Computed values

DFT-r2SCAN gives Os2TiHfP2 (P-62m, no. 189) an in-plane strain for the best match to the AlN(0001) substrate without symmetry breaking of 1.5 %, a minimum coincidence cell area A_min on AlN(0001) for misfit up to 2% of 33 Å² and a misfit strain for the best simple lattice match to AlN(0001) of 1.5 %. BEEF-vdW against the same mixture gives MgBaGeO4 (I-4, no. 82) (compare: mixture) a ΔE vs. competing-phase mixture (BEEF-vdW) of 78 meV/atom. DFT-r2SCAN gives Mn4Ca4Si3C (P4mm, no. 99) a volume per atom of 19.4 Å³/atom. DFT-r2SCAN predicts that BeMn2Ti (Fm-3m, no. 225) has a ΔEf of -0.04 eV atom⁻¹.